[PBEsol + dilute-defect thermodynamics] Zr₂Si in I4/mcm, off-stoichiometric, +0.2 at.% Si (remark: the same calculation in r2SCAN missed its lab check on diffusion in compounds): c-axis effective activation energy for diffusion mediated by Si vacancies at 300 °C, E_f + Em = 5.68 eV, c-axis effective activation energy for diffusion mediated by Zr vacancies at 300 °C, E_f + Em = 4.71 eV, apparent c-axis diffusion activation energy at 300 °C, Zr antisite–vacancy complex mechanism, formation plus migration = 11.20 eV, effective activation energy for divacancy-mediated diffusion along the c axis at 300 °C (formation + migration) = 7.37 eV, effective activation energy of Si interstitial diffusion along the c axis at 300 °C (formation + migration) = 2.71 eV, effective activation energy of Zr interstitial diffusion along the c axis at 300 °C (formation + migration) = 7.21 eV
[r2SCAN + dilute-defect thermodynamics] TiSi₂ in Fddd, off-stoichiometric, +0.2 at.% Ti, cell setting with c > b > a (remark: this method missed its lab check on diffusion in compounds): Q_eff for Si vacancy-mediated diffusion, ∥ b, 300 °C (E_f + Em) = 2.09 eV, Q_eff for Ti vacancy-mediated diffusion, ∥ b, 300 °C (E_f + Em) = 8.00 eV, Ea^eff (Si_i, b axis, 300 °C), formation + migration = 3.51 eV, Ea^eff (Ti_i, b axis, 300 °C), formation + migration = 3.33 eV